Simulation summary

rhombohedral manganese orthotellurate (Mn₃TeO₆) (space group R3, no. 146) was studied in r²SCAN+U (remark: the magnetic order is undecided), where its lead of parallel spins over the best other order equals -29 meV per magnetic atom.

Within DFT-r2SCAN, FeZn (space group P4/mmm) is found to have a lead of parallel spins over the best other order of 49 meV per magnetic atom.

triclinic As1 Co1 Cu1 O5 (space group P-1, no. 2) was studied in r²SCAN+U+rVV10, where its lead of parallel spins over the best other order equals -14 meV per magnetic atom.

monoclinic Au2 O6 Ru1 (space group C2/m, no. 12) was studied in DFT-r2SCAN, where its lead of parallel spins over the best other order equals -15 meV per magnetic atom.

orthorhombic F6 Fe1 Mo1 (space group Imma, no. 74) was studied in r²SCAN+U (remark: the magnetic order is undecided), where its lead of parallel spins over the best other order equals -56 meV per magnetic atom.

Within r²SCAN+U+rVV10, orthorhombic Br2 F2 Mo1 (space group Cmce, no. 64) is found to have a lead of parallel spins over the best other order of -10.2 meV per magnetic atom.

tetragonal Co4 Ga1 Mo1 Ta1 Zn1 (space group P4/mmm, no. 123) was studied in DFT-r2SCAN, where its lead of parallel spins over the best other order equals 100 meV per magnetic atom.

Within r²SCAN+U, orthorhombic Fe4 In2 Na1 O12 Sb1 (space group Pmma, no. 51) is found to have a lead of parallel spins over the best other order of -204 meV per magnetic atom.

Within DFT-r2SCAN, trigonal Cu1 Li6 N3 Ni2 (space group P-3m1, no. 164) is found to have a lead of parallel spins over the best other order of -23 meV per magnetic atom.

Within DFT-r2SCAN, Y3V4Ni2 (space group Fddd) is found to have a lead of parallel spins over the best other order of -92 meV per magnetic atom.

Within r²SCAN+U, rhombohedral I1 In1 Ni3 O8 (space group R-3m, no. 166) is found to have a lead of parallel spins over the best other order of -4 meV per magnetic atom.

hexagonal Al1 Fe1 O6 Rh2 (space group P-6m2, no. 187) was studied in r²SCAN+U, where its lead of parallel spins over the best other order equals -303 meV per magnetic atom.

Within r²SCAN+rVV10, tetragonal Co1 Cu1 Fe1 S4 Zn1 (space group I-4, no. 82) is found to have a lead of parallel spins over the best other order of -280 meV per magnetic atom.

Ni2P2O7 (space group P-31m) was studied in r²SCAN+U, where its lead of parallel spins over the best other order equals -7.5 meV per magnetic atom.

Within DFT-r2SCAN, orthorhombic Mn3 Te4 (space group Cmmm, no. 65) is found to have a lead of parallel spins over the best other order of 31 meV per magnetic atom.

monoclinic Cr2 Ho1 O5 (space group P2₁/c, no. 14) was studied in r²SCAN+U (remark: 4f moments left out), where its lead of parallel spins over the best other order equals -1 meV per magnetic atom.